{"formula": "gaseous Cp", "case": "name: cyclopentadienyl radical", "xc": "ωB97M-V//ωB97X-D3(BJ)", "adiabatic IE [eV]": 8.32, "EA_ad [eV]": 1.78}
{"formula": "gaseous CFCl2", "case": "name: dichlorofluoromethyl radical", "xc": "r²SCAN-D4//ωB97X-D3(BJ)", "adiabatic IE [eV]": 8.23}
{"formula": "gaseous SiF2Cl2", "case": "name: dichlorodifluorosilane", "xc": "r²SCAN-D4//ωB97X-D3(BJ)", "adiabatic IE [eV]": 11.67}
{"formula": "gaseous CF3OH", "case": "name: trifluoromethanol", "xc": "r²SCAN-D4//ωB97X-D3(BJ)", "adiabatic IE [eV]": 12.57}
{"formula": "gaseous GeOF", "case": "name: fluorooxogermanium", "xc": "ωB97M-V//ωB97X-D3(BJ)", "remark": "not checked against measurements", "adiabatic IE [eV]": 10.36, "vertical EA [eV]": 3.11, "EA_ad [eV]": 3.32, "vertical photodetachment energy of the anion [eV]": 3.49}
{"formula": "gaseous InCl2(OSiH3)", "case": "name: dichloro(siloxo)indium", "xc": "PBE0-D3(BJ)//ωB97X-D3(BJ)", "remark": "not checked against measurements; the ion is at best metastable", "adiabatic IE [eV]": 9.75}
{"formula": "gaseous GaBr", "case": "name: gallium monobromide", "xc": "PBE0-D3(BJ)//ωB97X-D3(BJ)", "remark": "not checked against measurements", "adiabatic IE [eV]": 9.52, "vertical EA [eV]": 0.26, "EA_ad [eV]": 0.38, "vertical photodetachment energy of the anion [eV]": 0.49}
{"formula": "gaseous CF2CCH", "xc": "ωB97M-V//ωB97X-D3(BJ)", "remark": "not checked against measurements", "adiabatic IE [eV]": 8.14}
{"formula": "gaseous BFI", "case": "name: fluoroiodoboron", "xc": "r²SCAN-D4//ωB97X-D3(BJ)", "adiabatic IE [eV]": 7.57}
{"formula": "gaseous CF2CFCF2", "case": "name: pentafluoroallyl radical", "xc": "CCSD(T)//ωB97X-D3(BJ)", "adiabatic IE [eV]": 7.85, "EA_ad [eV]": 1.51}
{"formula": "gaseous Mn(MeCp)(CO)3", "case": "name: tricarbonyl(methylcyclopentadienyl)manganese", "xc": "ωB97M-V//ωB97X-D3(BJ)", "remark": "the double hybrid and the other functionals disagree", "adiabatic IE [eV]": 7.25}
{"formula": "gaseous (CH3)2CHNNN", "xc": "ωB97M-V//ωB97X-D3(BJ)", "remark": "not checked against measurements", "adiabatic IE [eV]": 9.30}
{"formula": "gaseous (CH3)2COH", "xc": "ωB97M-V//ωB97X-D3(BJ)", "remark": "not checked against measurements", "adiabatic IE [eV]": 6.04}
{"formula": "gaseous GeF3(thf)", "case": "name: trifluoro(tetrahydrofuran)germanium", "xc": "ωB97M-V//ωB97X-D3(BJ)", "remark": "not checked against measurements", "adiabatic IE [eV]": 6.67}
{"formula": "gaseous CFI3", "case": "name: fluorotriiodomethane", "xc": "ωB97M-V//ωB97X-D3(BJ)", "remark": "not checked against measurements", "adiabatic ionization energy (rearranged cation) [eV]": 9.21, "vertical EA [eV]": 1.12, "EA_ad [eV]": 1.89, "vertical photodetachment energy of the anion [eV]": 2.32}
{"formula": "gaseous B(iPr)Cl2", "case": "name: dichloro(isopropyl)borane", "xc": "r²SCAN-D4//ωB97X-D3(BJ)", "adiabatic IE [eV]": 9.50}